{"compound": "IrZr", "space_group": "Cmcm, orthorhombic", "system": "(001) surface plane, 4.3 Å thick layer", "method": "PBEsol", "electronic DOS in a window of about ±0.2 eV centered on the Fermi energy [states/eV per atom]": 0.692}
{"compound": "Hf4ZrSe6Te4", "space_group": "P3m1", "method": "LDA", "electronic DOS in a window of about ±0.4 eV centered on the Fermi energy [states/eV per atom]": 0.251}
{"compound": "AgMg₆Rh", "space_group": "I4/mmm, tetragonal", "system": "V_Ag⁰, 72-atom simulation cell", "method": "r²SCAN", "mean outward NN displacement Δr around the defect [angstrom]": -0.128, "largest host-atom relaxation distance [angstrom]": 0.128}
{"compound": "ordered K₀.₅Na₀.₅C", "space_group": "Pnma, orthorhombic", "system": "(010) surface plane, 13.6 Å thick layer", "method": "N12-SX", "E_vac − E_CBM [eV]": 0.92}
{"compound": "ScZrIrAg", "space_group": "F-43m", "system": "(110) surface, 4.7 Å film", "method": "PBEsol", "surface energy σ [J/m^2]": 1.37}
{"compound": "NbNi₂", "space_group": "P6₃/mmc, hexagonal", "system": "(10-10) surface plane, 12.3 Å thick layer", "method": "HSE06", "electronic DOS in a window of about ±0.2 eV centered on the Fermi energy [states/eV per atom]": 0.747}
{"compound": "In3Al2P2As3", "space_group": "Imm2", "system": "(100) surface, 8.2 Å film", "method": "HSE06", "calculated minimum direct band gap [eV]": 1.960}
{"compound": "CdMgO₆Zn₄", "system": "(100) slab, ~13 Å thick ({001} of the parent tetragonal lattice), outermost Zn replaced by Ni", "method": "r²SCAN", "VBM depth below vacuum [eV]": 5.17}